Formula	Case	Functional	Remark	Initial-state O 1s binding-energy shift (relative to its element's mean in the defect-free film) [eV]	Initial-state O 1s binding-energy shift (relative to the same atom without the defect) [eV]
low-density a-InGaZnO4 model with ρ = 5.53 g·cm⁻³	O atom (bonded to 1 In, 1 Ga and 1 Zn; 2.69 Å from the defect) at an O vacancy holding one H (charge +1; as H on metal; the missing O was bonded to 2 In, 1 Ga and 1 Zn; nearest metals Ga at 1.7 Å, Zn at 2.0 Å, In at 2.6 Å, In at 2.9 Å and Ga at 3.2 Å)	r2SCAN	not checked against measurements; a learned potential made the glass; without the cell's charged background, about 0.2 eV higher per unit of positive charge; with the core hole its sign may differ	-0.08	0.07